Computed values

Ag2AlGaS4 [I-4, #82], SL with (m, n) = (1, 1) by r2SCAN meta-GGA => hole mass (harmonic mean over directions) 0.759 m_e
SrLiBiTe3 [P21/m] by DFT (PBEsol) => hole mass (harmonic mean over directions) 0.571 m_e